Calculated properties

Within HISS, a regular Ge-Ge bond with added H and OH near the interface of GeO2 on Ge(001) (1.1 Å on the germanium side of interface no. 1) (remark: one site in one model; a lower structure may be missing; not checked against measurements) is found to have a binding energy (positive if bound) relative to a free H atom and a free OH radical (charge 0 before and after) of 4.91 eV, a binding energy (positive if bound) relative to a free H atom and a free OH radical (Fermi level at the VBM of Ge) of 4.91 eV, a binding energy (positive if bound) relative to a free H atom and a free OH radical (Fermi level at mid-gap of Ge) of 4.91 eV and a binding energy (positive if bound) relative to a free H atom and a free OH radical (Fermi level at the CBM of Ge) of 4.91 eV.